{"compound": "HfZrO4 (HZO)", "space_group": "Pc", "system": "La-on-Zr substitution neighboring an O vacancy, polar orthorhombic phase, Hf and Zr in alternate (001) planes, charge 0, spin 1/2, on the O site with 1 Hf and 2 Zr at a mean 2.11 Å, about C1 symmetry, nucleus: O with 2 Zr at 2.05 to 2.28 Å and 2 Hf at 2.13 to 2.25 Å, 5.48 Å from the atom with the most spin", "method": "PBEsol on HSE06 geometries", "isotropic hyperfine interaction with the oxygen-17 nucleus [MHz]": -9.03, "anisotropic ¹⁷O hyperfine coupling constant b (A∥ = a + 2b) [MHz]": -1.73, "¹⁷O quadrupole coupling constant [MHz]": -1.04, "Voronoi spin population of the atom [electrons]": 0.012}
{"compound": "monoclinic gallium oxide", "system": "F-on-O substitution neighboring a Li-on-Ga substitution, charge +1, spin 1, on the Ga site with 4 O at a mean 1.84 Å and the O site with 3 Ga at a mean 1.91 Å, about Cs symmetry, nucleus: Ga with 6 O at 1.93 to 2.07 Å, 2.01 Å from the atom with the most spin, mean of 2 alike", "method": "r2SCAN on HSE06 geometries", "Voronoi spin population of the atom [electrons]": -0.007}
{"compound": "clean hexagonal La2O3(0001)", "system": "O atom (bonded to H and C, and to La of the surface; donating an H bond to O) of intact adsorbed hexafluoroacetylacetone (enol), adsorption density 0.83 nm⁻²", "method": "r2SCAN ΔSCF on r2SCAN+rVV10 geometries", "remark": "its lab check passed, but had no case like this; a little less sure, as it converged slowly", "EB(O 1s) (adsorbate-free surface E_vac = 0, calibrated to one experimental line) [eV]": 537.33}
{"compound": "interstitial F in non-crystalline InGaZnO4", "system": "averaged over sites", "method": "HSE06 + transition-state theory with r2SCAN prefactors", "remark": "a learned potential made the glass; not checked against measurements; a lower hop is often missed; one hop doesn't show how mobile it is", "log10 of the F jump frequency per second via the lowest-barrier path, q = -1, at 100 °C": -1.8, "log10 of the F jump frequency per second via the lowest-barrier path, q = -1, at 250 °C": 2.4, "log10 of the F jump frequency per second via the lowest-barrier path, q = -1, at 400 °C": 4.7}
{"compound": "aqueous Ge-Si scission with OH⁻ as the etching species (Ge(SiH3)(OH)2-SiH3 cluster for SiGe)", "system": "2 extra explicit H2O, [etchant] = 1 M, associative pathway", "method": "PBE0-D3(BJ)/SMD//B3LYP-D4", "remark": "this method missed its lab check; ωB97M-V's barriers for Ge and SiGe are far above those from measured etch rates", "overall free-energy barrier ΔG‡ (25 °C, largest climb from the reactants or any earlier minimum) [kJ mol⁻¹]": 61.4, "lg(k/s⁻¹) per bond from Eyring theory at 25 °C and c(etchant) = 1 mol/L": 2.0}
{"compound": "gaseous TaCl4(OH)", "system": "name: tetrachloro(hydroxo)tantalum", "method": "G0W0@ωB97X-D3(BJ)//ωB97X-D3(BJ)", "remark": "not checked against measurements", "vertical ionization energy from occupied level 13 (counted from the HOMO, degenerate levels as one) [eV]": 24.8, "vertical ionization energy from occupied level 14 (counted from the HOMO, degenerate levels as one) [eV]": 25.3, "vertical ionization energy from occupied level 15 (counted from the HOMO, degenerate levels as one) [eV]": 31.9}
{"compound": "rhombohedral lanthanum aluminate", "space_group": "R-3c", "system": "Sr-on-La substitution, lowest-energy structure taken separately for each charge", "method": "DD-r2SCAN", "remark": "not checked against measurements", "acceptor ionization energy (-/0) [eV]": 0.63}
{"compound": "amorphous InGaZnO_x (In/Ga/Zn molar ratio 2/1/2)", "system": "O atom (bonded to 1 In, 1 Ga and 2 Zn; 3.38 Å from the defect) at interstitial H (charge -1; as a hydroxyl; nearest metals In at 2.7 Å, Zn at 2.7 Å, Zn at 2.7 Å, Ga at 2.9 Å and Zn at 3.0 Å)", "method": "LAK on r2SCAN geometries", "remark": "such values missed their lab check; a learned potential made the glass; metals trap two of the electrons, and in HSE06 such forms are almost never as stable as charge +1; includes a lasting rearrangement of the glass", "C_Q(¹⁷O) [MHz]": -3.60}
{"compound": "InP (indium phosphide)", "system": "C-on-P substitution neighboring a Sn-on-In substitution, in the q = 0 charge state", "method": "r2SCAN", "In Bader charge (mean of 3 atoms, 2.8 Å from defect centre) [e]": 0.90, "P Bader charge (mean of 3 atoms, 3.2 Å from defect centre) [e]": -0.84, "P Bader charge (mean of 6 atoms, 4.3 Å from defect centre) [e]": -0.83, "P Bader charge (mean of 2 atoms, 5.1 Å from defect centre) [e]": -0.83, "In Bader charge (mean of 3 atoms, 5.3 Å from defect centre) [e]": 0.83, "In Bader charge (mean of 2 atoms, 5.9 Å from defect centre) [e]": 0.82}
{"compound": "Mo3Si (trimolybdenum silicide)", "space_group": "Pm-3n", "system": "B trapped at a vacancy of Mo, 2 Si and 6 Mo around B, counting Mo vacancy formation relative to pure Mo, B chemical potential set by its α-rhombohedral phase", "method": "r2SCAN+rVV10 on rescaled r2SCAN geometries", "remark": "not checked against measurements", "E_sol (no ZPE) [eV]": 2.38}
{"compound": "4H-silicon carbide", "space_group": "P63mc", "system": "K-on-Si substitution, 4H, Si(k) site, charge state +1, 2 unpaired electrons, free-carrier scattering neglected, directionally averaged", "method": "HSE06 (partly with r2SCAN force constants) + T-matrix and Boltzmann transport", "remark": "the same calculation in r2SCAN missed its lab check on dopants that give free carriers; the defect's scattering is probably a little low; leaves out scattering by the defect's spin or reorientation; from a small supercell, whose images affect the defect strongly", "threshold defect concentration (10% decrease in lattice thermal conductivity κ_lat, 300 K) [per cm³]": 1.4e+18, "threshold defect concentration (50% decrease in lattice thermal conductivity κ_lat, 300 K) [per cm³]": 4e+19}
{"compound": "plasma-free ALD of W metal on W(110) by successive pulses of WCl6, HI and H2", "system": "doses: 10 Pa for 2 s then 100 Pa for 10 s then 100 Pa for 10 s, with 5 s purges", "method": "a mean-field microkinetic model on RPBE//rev-vdW-DF2 (worse than guessing on published processes)", "remark": "this model missed its lab check", "T_min of the ALD window (scan range 50–400 °C) [°C]": 275, "upper bound of the ALD temperature window, 50–400 °C scan [°C]": 400}
{"compound": "amorphous oxide of In and Ga in the atomic ratio 1:5", "system": "Ga atom (bonded to 4 O; to 5 O without the defect; 2.27 Å from the defect) at an O vacancy (charge +2; the missing O was bonded to 3 Ga; nearest metals Ga at 1.8 Å, Ga at 2.0 Å, Ga at 2.3 Å, Ga at 2.5 Å and Ga at 3.2 Å)", "method": "LAK on r2SCAN geometries", "remark": "such values missed their lab check; a learned potential made the glass; includes a lasting rearrangement of the glass", "⁷¹Ga quadrupole coupling constant (C_Q) [MHz]": 12.3}
{"compound": "Pca2₁ Hf0.5Zr0.5O2 with Y on 12.5% and W on 6.25% of the cation sites", "system": "no applied stress, Hf13Zr13Y4W2O64 quasirandom supercell (one configuration), homogeneous reversal via polar-spacer layer interchange", "method": "r2SCAN+rVV10", "remark": "not checked against measurements", "polarization reversal barrier [meV per formula unit]": 28.2, "energy difference between the reversed and initial states at fixed dopant positions [meV per formula unit]": 4.4, "Ps along c (ΔP/2) [μC/cm²]": 47.6}
{"compound": "bare cubic TaN(100), distorted", "system": "etch step XeF2(g) → 2 F (each on 1 Ta) + Xe (near the surface, with no covalent bond to it) (XeF2 breaking its Xe-F bond), surface unit cell of 1.54 nm²", "method": "RPBE//r2SCAN+rVV10", "remark": "not checked against measurements; its electronic state is in doubt; the ideal slab's distortion is peculiar to this cell", "ΔE from the separated reactants to the product [eV]": -6.89}
{"compound": "Ta3N5 (tantalum(V) nitride)", "space_group": "Cmcm", "system": "vanadium-on-Ta substitution, site 8f (6 × N, mean bond length 2.09 Å)", "method": "DD-RSH-CAM", "remark": "this method missed its lab check", "maximum stable charge state [e]": 4, "lowest stable charge state [e]": -2}
{"compound": "reaction Ru(cymene)(chd)(g) + 23/2 O3(g) → Ru(s) + 16 CO2(g) + 17/2 H2(g) + 5/2 H2O(g)", "system": "chd: 1,3-cyclohexadiene, cymene: p-cymene", "method": "ωB97M-V with measured sublimation enthalpies", "remark": "this method missed its lab check", "ΔH_298K for the reaction [eV]": -93.15}
{"compound": "Ga3AlP4", "space_group": "P-43m", "system": "interstitial N, alloy with ordered site occupancies", "method": "DD-RSH-CAM", "remark": "a lower state may be missing; this method missed its lab check", "acceptor ionization energy (-/0) [eV]": 1.37, "(-/0) charge transition level below the CBM [eV]": 1.01}
{"compound": "rutile titanium dioxide", "space_group": "P42/mnm", "system": "Au-on-Ti substitution, M_tot = 0 μ_B at q = +1, M_tot = 1 μ_B at q = 0", "method": "r2SCAN", "remark": "one charge is never the lowest (negative U); depends on the cell's size; a lower state was found; such values missed their lab check", "relaxation energy in charge state +1, from the equilibrium geometry of charge state 0 [eV]": 0.86, "HR factor, q = +1, starting at the q = 0 geometry": 13, "effective mode energy in charge state +1, one-dimensional +1/0 configuration coordinate [meV]": 61, "relaxation energy in charge state 0, from the equilibrium geometry of charge state +1 [eV]": 0.83, "HR factor, q = 0, starting at the q = +1 geometry": 13, "effective mode energy in charge state 0, one-dimensional +1/0 configuration coordinate [meV]": 59}
{"compound": "reaction AlH(Cp)* → AlH* + (Cp)* on Al-terminated Ni2Al3(10-11)", "method": "optB88-vdW//rev-vdW-DF2", "remark": "the same calculation in rev-vdW-DF2 missed its lab check", "energy barrier for the surface reaction from the adsorbed initial state [eV]": 0.35}
{"compound": "gaseous trimethylphosphine (PMe3)", "system": "C atom (bonded to 3 H and P; one of 3 alike), isolated molecule", "method": "all-electron r2SCAN ΔSCF on r2SCAN+rVV10 geometries", "C 1s XPS peak shift in binding energy, referenced to C with 4 bonded H neighbours in CH4 vapour [eV]": -0.56}
{"compound": "amorphous InGaZnO_x (In/Ga/Zn molar ratio 1/1/4)", "system": "Zn atom (bonded to 4 O; 3.93 Å from the defect) at interstitial H (charge +1; as a hydroxyl; nearest metals Zn at 2.4 Å, Zn at 2.5 Å, Zn at 2.5 Å, Zn at 2.7 Å and In at 3.2 Å)", "method": "r2SCAN", "remark": "not checked against measurements; a learned potential made the glass; without the cell's charged background, about 0.2 eV higher per unit of positive charge; with the core hole its sign may differ", "initial-state contribution to the Zn 1s binding energy shift from the average over Zn atoms in the defect-free film [eV]": 0.08, "Zn 1s binding energy shift in the initial-state approximation, relative to the same atom without the defect [eV]": 0.30}
{"compound": "monoclinic zirconia", "system": "Sc-on-Zr substitution neighboring a Ti-on-Zr substitution, charge -1, atom: Ti with 7 O at 1.83 to 2.37 Å, part of the defect", "method": "r2SCAN", "ground-state Bader charge of Ti [e]": 2.30}
{"compound": "TiAl thermal ALD recipe (first pulse: TiCl4, second pulse: Al(C2H5)3, substrate: Al-terminated γ-TiAl(110))", "system": "doses: 10 Pa for 2 s then 100 Pa for 10 s, with 5 s purges", "method": "a mean-field microkinetic model on r2SCAN+rVV10//rev-vdW-DF2 (worse than guessing on published processes)", "remark": "this model missed its lab check; saturation is unsure, as dense layers rebuild the surface; the slab's lower magnetic state isn't used; no growth of TiAl, with solid TiC favoured; that may be false, as this functional puts deposition too far uphill", "net Ti loading per cycle at T = 100 °C [atoms/nm²]": 0.0099}